Simulation summary

1. Y2PdCuAl4 (Amm2, #38), Au-for-Cu substitution, 1 of 4 replaced: PET-OMat-S (machine-learned potential) substitution energy -0.95 eV
2. Zn2Cd3STe4 (Cm, #8): DFT-HSE06 computed band gap 1.49 eV
3. La8Bi2Sb3AsTe2 (P-1, #2): PET-OMat-S (machine-learned potential) formation energy -1.36 eV per atom
4. Ta4V3C7 (R-3m, #166): DFT-PBEsol elastic constant C33 561.9 GPa, elastic constant C44 249.0 GPa, Poisson's ratio (Hill average) 0.227
5. CoTeBr (C2/m): rVV10 volume 23.7 Å³ per atom
6. Sc3Hf3MnSe2 (P-62m, #189): r2SCAN+rVV10 volume 19.1 Å³ per atom
7. Ba2SrS3 (Immm), (100) surface, 11.0 Å film: DFT-r2SCAN ionization potential 3.92 eV
8. Mn2Rh6B(111) surface (Fm-3m, #225), 17.9-Å-thick slab: PBEsol+DMFT computed band gap 0.00 eV
9. Fe3Al2Si3 (P-1, #2), Au-for-Al substitution (15-fold site), 1 of 8 replaced: DFT-PBEsol computed gap between filled and empty levels 0.000 eV
10. LaSi2TaO8 (I-4, #82), neutral Si interstitial, 24-atom host supercell: r2SCAN+rVV10 net spin moment of the cell 0.000 μB, largest spin moment on one atom 0.498 μB
11. GeSi4C2 (Cm, #8), neutral vacancy on the Si sublattice (site 6 of 8), 42-atom host supercell: DFT-PBEsol density of states within about 0.4 eV of the Fermi level 0.201 states/eV per atom
12. In4Al3P7 (R3m, #160), neutral P antisite on the Al site (site 2 of 3), 42-atom host supercell: DFT-r2SCAN mean outward shift of the defect site's first shell of neighbours 0.033 Å, largest shift of a host atom 0.187 Å